Computed values

Task: estimate the HSE06 on r2SCAN geometries result for an O atom (bonded to 1 In and 2 Ga; 3.61 Å from the defect) at interstitial H (charge +1; as a hydroxyl; nearest metals Zn at 2.4 Å, Ga at 2.5 Å, Ga at 2.5 Å, In at 2.6 Å and In at 3.0 Å) in low-density a-InGaZnO4 (ρ = 5.53 g/cm³) (remark: such values missed their lab check; a learned potential made the glass).
Answer: C_Q(¹⁷O) 6.13 MHz